DFT results

Y2Nb3FeGe4 (C222) by DFT-PBEsol → net magnetization 0.23 μ_B/atom
NbVN$_{2}$ (Pmm2) by DFT-r2SCAN → near-Fermi-level density of states (DOS, window half-width ≈ 0.4 eV) 0.158 states/eV per atom, total energy with respect to the Imm2-ordered phase 21.50 meV/atom
Mg7Sn (Fm-3m), +3% biaxial strain in the (001) plane by HSEsol → near-Fermi-level density of states (DOS, window half-width ≈ 0.2 eV) 0.332 states/eV per atom
CaSnNb$_{2}$O$_{8}$ (I$\bar{4}$m2) by MACE-MPA-0 (machine-learned potential) → E$_{f}$ -2.43 eV per atom
BeHg$_{3}$Te$_{3}$S (R3m) by DFT-PBEsol → m$_{e}$* 0.05 mₑ
Li2CdGeSe2Te2 (Fmm2) by DFT-r2SCAN → calculated E$_{gap}$ 0.90 eV
CaCu$_{3}$InS$_{4}$ (Ama2) by DFT-PBEsol → photon energy at which the absorption coefficient reaches 10 μm⁻¹ 1.816 eV, reflectance at 589 nm 32.40 %, n(589 nm) 3.511, extinction coefficient k at 589 nm 0.652, n(193 nm) 2.002, extinction coefficient k at 193 nm 1.804
BeCu2ZrS4 (I-42m) by mBEEF → m$_{e}$* 1.24 mₑ
CuHg$_{2}$GaSe$_{3}$S (Cm), Cm order with 50% unlike pairs by DFT-r2SCAN → crystal density 6.796 g/cm^3, mean nearest-neighbor separation 2.425 Å, lattice parameter a 11.43 Å, lattice parameter b 8.254 Å, c 8.327 Å, lattice parameter β (conventional cell) 90.41 degrees
H2V2O5 (C2/m), +1.2% biaxial strain in the (001) plane by DFT-r2SCAN → mean atomic volume 9.4 Å³/atom
Rh$_{5}$Ni$_{3}$ (I$\bar{4}$m2) by r2SCAN-L → net magnetization 0.55 μ_B/atom
ordered InSe$_{0.5}$S$_{0.5}$, two-dimensional crystal by HSE06@PBE → calculated E$_{gap}$ 2.35 eV